Tl4InGa3Se8 (space group P-42m) was studied in r2SCAN, where its density ρ equals 6.751 g cm⁻³, its average nearest-neighbor distance equals 2.665 Å, its unit-cell edge length a equals 8.149 Å, its lattice constant c equals 6.569 Å, its mean interatomic distance between indium and its 4 nearest neighbouring atoms equals 2.603 Å and its mean interatomic distance between gallium and its 4 nearest neighbouring atoms equals 2.447 Å.